Compound; Symmetry; System; Functional; Remark; Result
Ba2PbHfO6; Fm-3m; -; r2SCAN; -; net magnetization 0.00 μB per atom
monoclinic sodium trisilicate; C2/c; -; r2SCAN; -; "calculated density 3.31 g/cc; decomposition energy (negative if stable) 62 meV per atom; cohesion energy 5.74 eV/atom"
tetragonal Y2CuO2I3; P4/nmm; -; r2SCAN+rVV10; -; calculated band-gap energy 2.15 eV
tetragonal HfGaSb; P4/nmm; -; r2SCAN; -; bulk modulus B 97 GPa
β-hafnium nitride iodide; -; -; HSE06; -; calculated band-gap energy 1.76 eV
crystal of GaSb with zinc doping of 10^19.35 per cm³, thermally annealed at 450 °C following 690 °C growth at anion share 0.72 under hydrogen at 10^−2 bar; -; -; VASP (PBEsol); in holes, at the solubility limit; log10 doping limit (cm⁻³) 20.74
tetragonal Rb5TeCl3; P4/nmm; -; r2SCAN+rVV10; -; calculated band-gap energy 2.44 eV
tetragonal Ti2IrAu2; I4/mmm; no spin; r2SCAN+rVV10; -; heat of formation -0.59 eV/atom
tetragonal LiIrP; P4/nmm; (001)-oriented surface; r2SCAN+rVV10; -; work function 2.53 eV
rhombohedral Li3RhF6; R3; -; HSE06; -; calculated band-gap energy 4.70 eV
PaAl4; Imma; -; r2SCAN; -; net magnetization 0.00 μB per atom
tetragonal CsSrSb; P4/nmm; -; r2SCAN+rVV10; -; "calculated density 4.02 g/cc; decomposition energy (negative if stable) -48 meV per atom; cohesion energy 2.84 eV/atom"
ScZrNi2Pb2; P21/m; -; r2SCAN; -; cell volume per atom 18.8 Å³ per atom
hexagonal La3Mg3Ni2Au; P-62m; (21-30)-oriented surface, no spin; r2SCAN; -; surface energy per unit area 0.91 J m⁻²
tetragonal YNbSi; P4/nmm; compare: mixture; LDA; -; calculated Eg (LDA) 0.00 eV
orthorhombic La4N2S3; Pnnm; -; HSE06; -; calculated smallest direct band-gap energy Eg,dir 2.54 eV